Relaxed structures from a DFT study of Si substituting for Al at the coincidence interface of RuAl(110) with Ti(0001)

They can include metastable forms and reference structures, such as a clean host or a free molecule. Learned potentials proposed many of the starting structures, and made any amorphous part.

A periodic cell (Al59Ru60SiTi72), relaxed in r2SCAN with the first 38 atoms held:
192
Lattice="8.9482 4.2182 0 -2.9827 12.6547 0 -0.1492 -0.9537 22.2344" pbc="T T T"
Ti 2.856 1.254 19.24
Ti 2.778 13.701 19.25
Ti -0.05 1.439 19.283
Ti -1.22 3.969 19.327
Ti 4.975 8.47 19.323
Ti 6.72 10.925 19.283
Ti 3.974 11.203 19.319
Ti 5.659 13.474 19.33
Ti 6.041 5.853 19.366
Ti 3.259 6.085 19.406
Ti 0.498 6.358 19.377
Ti 2.273 8.807 19.404
Ti -0.477 9.043 19.405
Ti 7.348 3.346 19.546
Ti 4.458 3.516 19.536
Ti 1.592 3.727 19.467
Ti 1.17 11.446 19.471
Ti -1.696 11.624 19.53
Ru 5.856 7.551 21.419
Ru 5.816 11.782 21.43
Ru -0.094 3.385 21.458
Ru 2.894 3.369 21.535
Ru -0.136 7.584 21.454
Ru 2.866 7.565 21.456
Ru -0.166 11.747 21.544
Ru 2.815 11.728 21.479
Ru -0.139 -0.886 21.566
Ru 5.859 3.344 21.566
Al 1.38 1.241 21.705
Al 4.337 1.221 21.696
Al -1.605 5.46 21.748
Al 4.301 13.88 21.736
Al 4.407 5.44 21.793
Al 7.379 5.45 21.752
Al 1.424 5.458 21.792
Al -1.681 9.682 21.786
Al 1.304 9.677 21.804
Al 4.324 9.673 21.759
Ru 0.035 2.193 1.523
Ru 3.003 2.183 1.506
Al 1.522 4.296 1.515
Al 4.503 4.29 1.538
Al 7.477 4.29 1.546
Ru 0.023 6.402 1.54
Ru 6.01 6.408 1.549
Al -1.486 8.507 1.496
Al 1.509 8.511 1.504
Al 4.505 8.514 1.496
Al 7.491 8.516 1.493
Ru 5.987 10.618 1.533
Al -1.482 12.729 1.54
Al 1.501 12.725 1.516
Al 4.479 12.723 1.494
Ru 2.987 14.827 1.516
Ru 5.96 14.828 1.542
Ru 3.022 6.403 1.561
Ru -0.002 10.615 1.564
Ru 2.998 10.617 1.553
Ru 0.014 0.069 3.635
Al 1.517 2.18 3.648
Al 4.488 2.178 3.648
Ru 0.024 4.292 3.621
Ru 3.005 4.289 3.63
Ru 5.986 4.287 3.635
Ru 0.013 8.504 3.614
Ru 3.005 8.507 3.615
Ru 5.992 8.511 3.615
Ru 0.014 12.72 3.628
Ru 2.995 12.72 3.619
Ru 5.976 12.72 3.613
Al -1.47 6.397 3.667
Al 1.514 6.399 3.669
Al 4.503 6.4 3.672
Al 7.488 6.401 3.663
Al -1.488 10.612 3.675
Al 1.502 10.611 3.676
Al 4.491 10.613 3.669
Al 4.481 14.831 3.66
Al 1.517 4.292 5.734
Al 4.501 4.292 5.74
Al 7.469 4.291 5.746
Al -1.478 8.504 5.72
Al 1.505 8.507 5.718
Al 4.498 8.509 5.724
Al 7.487 8.512 5.731
Al -1.486 12.723 5.733
Al 1.496 12.722 5.72
Al 4.485 12.723 5.716
Ru 0.024 2.186 5.758
Ru 3 2.182 5.756
Ru 0.027 6.398 5.774
Ru 3.004 6.401 5.773
Ru 5.986 6.407 5.764
Ru 0.008 10.61 5.78
Ru 2.995 10.611 5.778
Ru 5.98 10.614 5.771
Ru 2.997 14.835 5.76
Ru 5.975 14.832 5.772
Al 1.511 2.181 7.844
Al 4.484 2.177 7.849
Al 7.484 6.377 7.831
Ru 2.99 8.501 7.843
Ru -0.007 12.712 7.849
Ru 2.979 12.716 7.829
Ru 5.972 12.722 7.84
Ru 0.005 0.061 7.877
Ru 0.019 4.293 7.896
Ru 3.02 4.297 7.865
Ru 5.981 4.292 7.892
Al -1.467 6.41 7.855
Al 1.516 6.392 7.897
Al 4.502 6.406 7.875
Ru 0.013 8.503 7.86
Ru 6.023 8.508 7.874
Al -1.49 10.606 7.896
Al 1.495 10.608 7.902
Al 4.488 10.604 7.886
Al 4.477 14.832 7.872
Al 4.503 8.501 9.822
Si 7.531 8.455 9.804
Al 1.452 12.725 9.836
Al 4.432 12.706 9.824
Al 1.606 4.281 9.883
Al 4.512 4.304 9.931
Al 7.462 4.293 9.929
Al -1.509 8.478 9.866
Al 1.49 8.475 9.887
Al -1.523 12.722 9.884
Ru 0.025 2.226 10.049
Ru 2.986 2.165 10.055
Ru 6.041 6.479 10.075
Ru 6.014 10.543 10.131
Ru 2.962 14.808 10.078
Ru 5.944 14.783 10.144
Ru -0.022 6.292 10.174
Ru 3.033 6.438 10.153
Ru -0.011 10.601 10.209
Ru 2.982 10.609 10.182
Ti 4.408 2.036 12.084
Ti 1.515 2.194 12.077
Ti 7.578 6.593 12.099
Ti 6.405 9.158 12.144
Ti 4.305 14.49 12.124
Ti 0.217 4.731 12.229
Ti 4.713 6.751 12.162
Ti 3.655 9.42 12.243
Ti 5.423 11.874 12.217
Ti 2.663 12.142 12.214
Ti -0.04 -0.102 12.349
Ti 1.938 7.015 12.331
Ti -0.777 7.34 12.314
Ti 0.957 9.784 12.325
Ti -1.821 10.031 12.264
Ti -0.144 12.363 12.268
Ti 6.007 4.298 12.388
Ti 3.1 4.511 12.375
Ti 2.895 1.311 14.507
Ti 0.057 1.529 14.527
Ti 5.563 13.463 14.524
Ti 2.754 13.728 14.501
Ti 7.402 3.375 14.641
Ti 4.536 3.6 14.65
Ti 1.679 3.821 14.613
Ti -1.131 4.05 14.572
Ti 6.191 5.953 14.56
Ti 3.385 6.158 14.625
Ti 0.564 6.359 14.637
Ti 5.031 8.472 14.567
Ti 2.224 8.708 14.624
Ti -0.574 8.975 14.597
Ti 6.686 10.828 14.563
Ti 3.893 11.094 14.552
Ti 1.107 11.371 14.615
Ti -1.686 11.599 14.628
Ti 4.339 1.962 16.977
Ti 1.475 2.187 16.986
Ti 7.591 6.621 16.986
Ti 4.806 6.869 17.019
Ti -0.784 7.389 17.014
Ti 6.479 9.259 17.006
Ti 3.686 9.508 16.999
Ti 0.892 9.746 17.043
Ti -1.913 9.958 17.035
Ti 5.341 11.853 16.972
Ti 2.524 12.06 17.012
Ti 4.209 14.397 16.997
Ti -0.127 -0.184 17.095
Ti 5.98 4.26 17.115
Ti 3.148 4.498 17.119
Ti 0.343 4.763 17.074
Ti 2.011 7.134 17.07
Ti -0.289 12.261 17.064

A periodic cell (Al59Ru60SiTi72), relaxed in r2SCAN with the first 38 atoms held:
192
Lattice="8.9482 4.2182 0 -2.9827 12.6547 0 -0.1492 -0.9537 22.2344" pbc="T T T"
Ti 2.856 1.254 19.24
Ti 2.778 13.701 19.25
Ti -0.05 1.439 19.283
Ti -1.22 3.969 19.327
Ti 4.975 8.47 19.323
Ti 6.72 10.925 19.283
Ti 3.974 11.203 19.319
Ti 5.659 13.474 19.33
Ti 6.041 5.853 19.366
Ti 3.259 6.085 19.406
Ti 0.498 6.358 19.377
Ti 2.273 8.807 19.404
Ti -0.477 9.043 19.405
Ti 7.348 3.346 19.546
Ti 4.458 3.516 19.536
Ti 1.592 3.727 19.467
Ti 1.17 11.446 19.471
Ti -1.696 11.624 19.53
Ru 5.856 7.551 21.419
Ru 5.816 11.782 21.43
Ru -0.094 3.385 21.458
Ru 2.894 3.369 21.535
Ru -0.136 7.584 21.454
Ru 2.866 7.565 21.456
Ru -0.166 11.747 21.544
Ru 2.815 11.728 21.479
Ru -0.139 -0.886 21.566
Ru 5.859 3.344 21.566
Al 1.38 1.241 21.705
Al 4.337 1.221 21.696
Al -1.605 5.46 21.748
Al 4.301 13.88 21.736
Al 4.407 5.44 21.793
Al 7.379 5.45 21.752
Al 1.424 5.458 21.792
Al -1.681 9.682 21.786
Al 1.304 9.677 21.804
Al 4.324 9.673 21.759
Ru 0.038 2.198 1.522
Ru 3.006 2.188 1.505
Al 1.525 4.301 1.514
Al 4.507 4.295 1.538
Al 7.479 4.296 1.546
Ru 0.027 6.407 1.54
Ru 6.012 6.413 1.548
Al -1.482 8.512 1.497
Al 1.513 8.516 1.505
Al 4.507 8.519 1.495
Al 7.493 8.521 1.494
Ru 5.989 10.623 1.533
Al -1.479 12.734 1.539
Al 1.504 12.73 1.516
Al 4.483 12.727 1.493
Ru 2.99 14.833 1.516
Ru 5.963 14.833 1.542
Ru 3.025 6.409 1.561
Ru 0 10.62 1.564
Ru 3.001 10.622 1.553
Ru 0.02 0.078 3.634
Al 1.523 2.19 3.648
Al 4.494 2.188 3.648
Ru 0.031 4.301 3.619
Ru 3.012 4.299 3.629
Ru 5.99 4.297 3.636
Ru 0.02 8.513 3.617
Ru 3.01 8.517 3.618
Ru 5.996 8.521 3.615
Ru 0.018 12.731 3.627
Ru 3.002 12.73 3.618
Ru 5.982 12.729 3.613
Al -1.463 6.407 3.665
Al 1.517 6.409 3.67
Al 4.51 6.411 3.672
Al 7.494 6.41 3.66
Al -1.483 10.621 3.675
Al 1.507 10.622 3.674
Al 4.499 10.622 3.67
Al 4.486 14.841 3.661
Al 1.533 4.307 5.729
Al 4.504 4.307 5.746
Al 7.476 4.303 5.745
Al -1.471 8.519 5.721
Al 1.518 8.522 5.728
Al 4.506 8.525 5.731
Al 7.495 8.524 5.722
Al -1.478 12.736 5.731
Al 1.503 12.736 5.717
Al 4.496 12.735 5.717
Ru 0.031 2.196 5.757
Ru 3.009 2.197 5.756
Ru 0.032 6.416 5.777
Ru 3.011 6.422 5.77
Ru 5.999 6.421 5.763
Ru 0.016 10.623 5.779
Ru 3 10.625 5.772
Ru 5.999 10.627 5.771
Ru 3.003 14.849 5.762
Ru 5.982 14.844 5.772
Al 1.521 2.194 7.844
Ru 0.058 4.314 7.845
Al 4.511 6.404 7.848
Al 7.497 6.417 7.847
Ru 0.004 12.73 7.844
Ru 2.987 12.738 7.825
Ru 5.986 12.737 7.848
Ru 0.011 0.074 7.872
Al 4.49 2.201 7.853
Ru 3.023 4.319 7.883
Ru 5.993 4.307 7.892
Al -1.456 6.409 7.893
Al 1.537 6.428 7.894
Ru 0.019 8.519 7.858
Ru 3.036 8.529 7.888
Ru 5.994 8.527 7.876
Al -1.48 10.624 7.9
Al 1.506 10.621 7.893
Al 4.502 10.644 7.852
Al 4.489 14.845 7.876
Si 4.568 8.499 9.786
Al 7.59 8.509 9.843
Al 1.466 12.742 9.83
Al 4.435 12.722 9.829
Al 1.575 4.325 9.901
Al 4.511 4.336 9.936
Al 7.466 4.301 9.925
Al -1.502 8.492 9.878
Al 1.498 8.526 9.87
Al -1.51 12.736 9.873
Ru 0.044 2.198 10.055
Ru 2.992 2.195 10.059
Ru 3.08 6.533 10.126
Ru 6.025 6.487 10.063
Ru 5.956 10.538 10.146
Ru 3.026 10.586 10.133
Ru 2.97 14.824 10.082
Ru 0.055 6.41 10.186
Ru 0.008 10.641 10.216
Ru 5.956 14.796 10.16
Ti 4.404 2.022 12.079
Ti 1.51 2.191 12.077
Ti 7.569 6.557 12.086
Ti 4.702 6.76 12.137
Ti 3.614 9.351 12.148
Ti 4.285 14.464 12.143
Ti 6.344 9.141 12.196
Ti 5.398 11.853 12.235
Ti 2.621 12.096 12.21
Ti -0.038 -0.12 12.338
Ti 0.209 4.709 12.307
Ti 1.885 6.966 12.283
Ti -0.844 7.267 12.333
Ti 0.916 9.723 12.319
Ti -1.841 10.011 12.286
Ti -0.156 12.342 12.258
Ti 5.994 4.285 12.384
Ti 3.103 4.486 12.384
Ti 2.885 1.29 14.508
Ti 0.044 1.515 14.524
Ti 3.869 11.053 14.53
Ti 5.543 13.443 14.535
Ti 2.736 13.696 14.494
Ti 7.391 3.364 14.632
Ti 1.673 3.802 14.627
Ti -1.159 4.025 14.586
Ti 6.166 5.94 14.553
Ti 3.362 6.143 14.604
Ti 0.549 6.352 14.644
Ti 4.993 8.464 14.574
Ti 2.216 8.688 14.605
Ti -0.594 8.945 14.598
Ti 6.672 10.808 14.59
Ti 1.081 11.342 14.612
Ti -1.704 11.585 14.634
Ti 4.532 3.58 14.652
Ti 4.331 1.952 16.974
Ti 1.469 2.175 16.986
Ti 7.583 6.61 16.986
Ti 4.797 6.859 17.012
Ti -0.791 7.383 17.023
Ti 6.47 9.247 17.018
Ti 3.676 9.505 16.991
Ti 0.886 9.733 17.038
Ti -1.917 9.947 17.036
Ti 5.326 11.843 16.971
Ti 2.519 12.05 17.009
Ti 4.203 14.395 17
Ti -0.133 -0.193 17.095
Ti 5.977 4.253 17.116
Ti 3.145 4.493 17.12
Ti 0.334 4.753 17.082
Ti 2.01 7.127 17.06
Ti -0.293 12.254 17.064

A periodic cell (Al59Ru60SiTi72), relaxed in r2SCAN with the first 38 atoms held:
192
Lattice="8.9482 4.2182 0 -2.9827 12.6547 0 -0.1492 -0.9537 22.2344" pbc="T T T"
Ti 2.856 1.254 19.24
Ti 2.778 13.701 19.25
Ti -0.05 1.439 19.283
Ti -1.22 3.969 19.327
Ti 4.975 8.47 19.323
Ti 6.72 10.925 19.283
Ti 3.974 11.203 19.319
Ti 5.659 13.474 19.33
Ti 6.041 5.853 19.366
Ti 3.259 6.085 19.406
Ti 0.498 6.358 19.377
Ti 2.273 8.807 19.404
Ti -0.477 9.043 19.405
Ti 7.348 3.346 19.546
Ti 4.458 3.516 19.536
Ti 1.592 3.727 19.467
Ti 1.17 11.446 19.471
Ti -1.696 11.624 19.53
Ru 5.856 7.551 21.419
Ru 5.816 11.782 21.43
Ru -0.094 3.385 21.458
Ru 2.894 3.369 21.535
Ru -0.136 7.584 21.454
Ru 2.866 7.565 21.456
Ru -0.166 11.747 21.544
Ru 2.815 11.728 21.479
Ru -0.139 -0.886 21.566
Ru 5.859 3.344 21.566
Al 1.38 1.241 21.705
Al 4.337 1.221 21.696
Al -1.605 5.46 21.748
Al 4.301 13.88 21.736
Al 4.407 5.44 21.793
Al 7.379 5.45 21.752
Al 1.424 5.458 21.792
Al -1.681 9.682 21.786
Al 1.304 9.677 21.804
Al 4.324 9.673 21.759
Ru 0.039 2.197 1.522
Ru 3.007 2.187 1.506
Al 1.526 4.3 1.514
Al 4.507 4.294 1.538
Al 7.48 4.295 1.547
Ru 0.027 6.406 1.541
Ru 6.013 6.412 1.548
Al -1.483 8.511 1.497
Al 1.513 8.515 1.502
Al 4.508 8.518 1.494
Al 7.495 8.52 1.491
Ru 5.99 10.623 1.533
Al -1.477 12.733 1.541
Al 1.505 12.728 1.518
Al 4.482 12.726 1.495
Ru 2.991 14.831 1.516
Ru 5.963 14.832 1.542
Ru 3.025 6.408 1.561
Ru 0.001 10.62 1.564
Ru 3.002 10.621 1.553
Ru 0.022 0.076 3.635
Al 1.523 2.187 3.648
Al 4.495 2.184 3.649
Ru 0.032 4.3 3.618
Ru 3.012 4.296 3.63
Ru 5.99 4.294 3.635
Ru 0.02 8.512 3.614
Ru 3.01 8.515 3.613
Ru 6 8.519 3.611
Ru 0.022 12.728 3.632
Ru 3.002 12.728 3.624
Ru 5.981 12.728 3.616
Al -1.463 6.406 3.667
Al 1.519 6.407 3.67
Al 4.51 6.407 3.672
Al 7.494 6.407 3.661
Al -1.483 10.62 3.673
Al 1.51 10.62 3.676
Al 4.501 10.621 3.669
Al 4.488 14.838 3.661
Al 1.53 4.302 5.73
Al 4.506 4.299 5.745
Al 7.474 4.298 5.742
Al -1.466 8.518 5.72
Al 1.517 8.522 5.717
Al 4.508 8.521 5.712
Al 7.498 8.521 5.716
Al -1.472 12.734 5.739
Al 1.507 12.732 5.737
Al 4.493 12.734 5.731
Ru 0.03 2.191 5.758
Ru 3.007 2.187 5.756
Ru 0.034 6.414 5.776
Ru 3.014 6.412 5.772
Ru 5.996 6.412 5.764
Ru 0.016 10.626 5.777
Ru 3.011 10.629 5.774
Ru 5.997 10.631 5.775
Ru 3.006 14.839 5.761
Ru 5.985 14.843 5.773
Al 1.52 2.186 7.843
Al 4.493 2.209 7.83
Ru 0.055 4.309 7.848
Ru 3.015 8.518 7.834
Ru 6.013 8.523 7.825
Ru 5.996 12.737 7.847
Ru 0.01 0.07 7.865
Ru 3.025 4.307 7.877
Ru 5.997 4.296 7.894
Al -1.45 6.411 7.895
Al 1.533 6.415 7.897
Al 4.513 6.409 7.875
Al 7.495 6.409 7.851
Ru 0.028 8.519 7.857
Al -1.472 10.628 7.896
Al 1.509 10.61 7.865
Al 4.503 10.632 7.884
Ru 0.028 12.729 7.9
Ru 2.965 12.73 7.883
Al 4.487 14.834 7.872
Al 4.554 8.519 9.817
Al 7.545 8.508 9.834
Al 4.483 12.723 9.83
Si 1.455 12.775 9.818
Al 1.573 4.3 9.888
Al 4.515 4.296 9.931
Al 7.467 4.282 9.931
Al -1.456 8.522 9.881
Al 1.543 8.521 9.867
Al -1.556 12.737 9.881
Ru 3.002 2.153 10.044
Ru 0.042 2.207 10.057
Ru 6.033 6.441 10.082
Ru 3.053 6.459 10.144
Ru 2.969 10.664 10.137
Ru 2.955 14.769 10.07
Ru 5.963 14.795 10.148
Ru 0.051 6.404 10.193
Ru 5.999 10.602 10.172
Ru 0.053 10.705 10.185
Ti 4.396 2.009 12.085
Ti 1.508 2.192 12.079
Ti 7.564 6.568 12.089
Ti 4.698 6.752 12.149
Ti 2.612 12.132 12.145
Ti 4.292 14.487 12.137
Ti 6.343 9.158 12.21
Ti 3.599 9.405 12.209
Ti -0.149 12.354 12.214
Ti 0.214 4.72 12.285
Ti 1.904 6.998 12.304
Ti -0.846 7.267 12.339
Ti 0.901 9.722 12.301
Ti -1.843 10.029 12.289
Ti 5.392 11.866 12.253
Ti -0.044 -0.109 12.358
Ti 5.991 4.283 12.389
Ti 3.094 4.489 12.372
Ti 2.88 1.286 14.497
Ti 0.039 1.523 14.533
Ti 3.856 11.079 14.537
Ti 5.55 13.462 14.54
Ti 2.739 13.7 14.482
Ti 7.386 3.368 14.64
Ti 4.523 3.58 14.644
Ti 1.671 3.803 14.621
Ti -1.161 4.033 14.577
Ti 6.165 5.942 14.56
Ti 3.36 6.14 14.612
Ti 0.546 6.352 14.643
Ti 4.986 8.463 14.577
Ti 2.199 8.691 14.619
Ti -0.6 8.95 14.598
Ti 6.66 10.812 14.596
Ti 1.087 11.352 14.581
Ti -1.693 11.592 14.628
Ti 4.332 1.957 16.974
Ti 1.469 2.177 16.987
Ti 7.583 6.612 16.987
Ti 4.794 6.862 17.016
Ti -0.791 7.386 17.022
Ti 6.468 9.247 17.02
Ti 3.676 9.508 16.998
Ti 0.882 9.741 17.032
Ti -1.92 9.95 17.038
Ti 5.324 11.848 16.974
Ti 2.513 12.053 17.002
Ti 4.199 14.394 17
Ti -0.133 -0.191 17.096
Ti 5.974 4.255 17.116
Ti 3.143 4.493 17.119
Ti 0.333 4.755 17.079
Ti 2.006 7.127 17.064
Ti -0.292 12.255 17.058

A periodic cell (Al59Ru60SiTi72), relaxed in r2SCAN with the first 38 atoms held:
192
Lattice="8.9482 4.2182 0 -2.9827 12.6547 0 -0.1492 -0.9537 22.2344" pbc="T T T"
Ti 2.856 1.254 19.24
Ti 2.778 13.701 19.25
Ti -0.05 1.439 19.283
Ti -1.22 3.969 19.327
Ti 4.975 8.47 19.323
Ti 6.72 10.925 19.283
Ti 3.974 11.203 19.319
Ti 5.659 13.474 19.33
Ti 6.041 5.853 19.366
Ti 3.259 6.085 19.406
Ti 0.498 6.358 19.377
Ti 2.273 8.807 19.404
Ti -0.477 9.043 19.405
Ti 7.348 3.346 19.546
Ti 4.458 3.516 19.536
Ti 1.592 3.727 19.467
Ti 1.17 11.446 19.471
Ti -1.696 11.624 19.53
Ru 5.856 7.551 21.419
Ru 5.816 11.782 21.43
Ru -0.094 3.385 21.458
Ru 2.894 3.369 21.535
Ru -0.136 7.584 21.454
Ru 2.866 7.565 21.456
Ru -0.166 11.747 21.544
Ru 2.815 11.728 21.479
Ru -0.139 -0.886 21.566
Ru 5.859 3.344 21.566
Al 1.38 1.241 21.705
Al 4.337 1.221 21.696
Al -1.605 5.46 21.748
Al 4.301 13.88 21.736
Al 4.407 5.44 21.793
Al 7.379 5.45 21.752
Al 1.424 5.458 21.792
Al -1.681 9.682 21.786
Al 1.304 9.677 21.804
Al 4.324 9.673 21.759
Ru 0.036 2.19 1.522
Ru 3.004 2.181 1.506
Al 1.523 4.294 1.512
Al 4.505 4.288 1.538
Al 7.477 4.289 1.546
Ru 0.024 6.4 1.54
Ru 6.01 6.406 1.549
Al -1.487 8.505 1.499
Al 1.508 8.509 1.504
Al 4.504 8.512 1.493
Al 7.492 8.514 1.491
Ru 5.987 10.616 1.533
Al -1.481 12.727 1.541
Al 1.502 12.722 1.519
Al 4.48 12.72 1.496
Ru 2.988 14.825 1.516
Ru 5.96 14.826 1.542
Ru 3.022 6.401 1.562
Ru -0.002 10.613 1.564
Ru 2.999 10.615 1.553
Ru 0.015 0.064 3.635
Al 1.517 2.175 3.648
Al 4.489 2.174 3.647
Ru 0.027 4.288 3.616
Ru 3.007 4.286 3.629
Ru 5.986 4.283 3.637
Ru 0.012 8.5 3.618
Ru 3.004 8.504 3.613
Ru 5.993 8.508 3.61
Ru 0.015 12.717 3.63
Ru 2.999 12.716 3.624
Ru 5.976 12.716 3.619
Al -1.468 6.394 3.666
Al 1.513 6.396 3.671
Al 4.506 6.396 3.673
Al 7.488 6.396 3.661
Al -1.486 10.608 3.675
Al 1.502 10.608 3.674
Al 4.494 10.61 3.67
Al 4.481 14.826 3.661
Al 1.522 4.287 5.727
Al 4.5 4.284 5.743
Al 7.472 4.281 5.748
Al -1.482 8.501 5.734
Al 1.51 8.504 5.719
Al 4.496 8.506 5.712
Al 7.492 8.506 5.713
Al -1.489 12.716 5.733
Al 1.5 12.717 5.728
Al 4.488 12.716 5.737
Ru 0.022 2.175 5.758
Ru 3 2.175 5.755
Ru 0.026 6.4 5.777
Ru 3.007 6.397 5.772
Ru 5.99 6.396 5.765
Ru 0.01 10.606 5.78
Ru 2.994 10.613 5.773
Ru 5.991 10.615 5.772
Ru 2.995 14.823 5.76
Ru 5.977 14.82 5.771
Al 1.511 2.171 7.845
Al 4.481 2.168 7.845
Ru 0.043 4.29 7.843
Ru 3.001 8.499 7.841
Ru 6.004 8.498 7.82
Ru -0.011 12.705 7.845
Al 4.48 14.836 7.847
Ru 0.008 0.047 7.885
Ru 3.019 4.291 7.87
Ru 5.985 4.28 7.892
Al -1.463 6.397 7.889
Al 1.525 6.394 7.9
Al 4.502 6.393 7.879
Al 7.489 6.384 7.855
Ru 0.021 8.502 7.859
Al -1.494 10.59 7.892
Al 1.502 10.608 7.897
Al 4.489 10.59 7.854
Ru 3 12.711 7.882
Ru 5.947 12.708 7.901
Al 4.549 8.498 9.821
Al 7.529 8.49 9.827
Al 1.409 12.724 9.842
Si 4.409 12.729 9.809
Al 1.563 4.282 9.875
Al 4.511 4.286 9.926
Al 7.468 4.253 9.935
Al -1.46 8.476 9.872
Al 1.539 8.506 9.879
Al -1.524 12.696 9.899
Ru 0.037 2.181 10.061
Ru 2.985 2.174 10.055
Ru 6.026 6.424 10.087
Ru 5.954 10.621 10.132
Ru 3.024 10.664 10.148
Ru 5.923 14.711 10.123
Ru 2.969 14.768 10.056
Ru 0.032 6.364 10.2
Ru 3.041 6.438 10.161
Ru -0.008 10.599 10.194
Ti 4.406 2.046 12.08
Ti 1.511 2.201 12.078
Ti 7.574 6.584 12.09
Ti 4.302 14.483 12.108
Ti 4.723 6.777 12.173
Ti 6.386 9.196 12.205
Ti 3.656 9.435 12.227
Ti 5.428 11.932 12.15
Ti 2.667 12.161 12.189
Ti 0.228 4.747 12.266
Ti 1.934 7.034 12.326
Ti -0.794 7.339 12.334
Ti 0.964 9.793 12.312
Ti -1.804 10.068 12.251
Ti -0.137 12.377 12.29
Ti -0.047 -0.102 12.371
Ti 6.001 4.299 12.389
Ti 3.097 4.521 12.36
Ti 2.897 1.321 14.515
Ti 0.056 1.539 14.534
Ti 3.905 11.114 14.528
Ti 5.57 13.478 14.509
Ti 2.753 13.735 14.489
Ti 7.394 3.378 14.64
Ti 4.531 3.61 14.649
Ti 1.68 3.83 14.615
Ti -1.138 4.055 14.572
Ti 6.189 5.958 14.564
Ti 3.378 6.162 14.619
Ti 0.558 6.373 14.643
Ti 5.015 8.475 14.584
Ti 2.222 8.722 14.625
Ti -0.568 8.997 14.59
Ti 6.67 10.851 14.569
Ti 1.12 11.374 14.606
Ti -1.684 11.612 14.64
Ti 4.342 1.966 16.977
Ti 1.475 2.189 16.987
Ti 7.59 6.626 16.986
Ti 4.803 6.869 17.022
Ti -0.784 7.398 17.017
Ti 6.481 9.263 17.014
Ti 3.686 9.52 16.995
Ti 0.889 9.75 17.042
Ti -1.914 9.959 17.033
Ti 5.336 11.858 16.965
Ti 2.525 12.061 17.009
Ti 4.212 14.401 16.996
Ti -0.128 -0.181 17.098
Ti 5.981 4.262 17.117
Ti 3.148 4.501 17.12
Ti 0.341 4.766 17.078
Ti 2.014 7.139 17.066
Ti -0.286 12.264 17.066
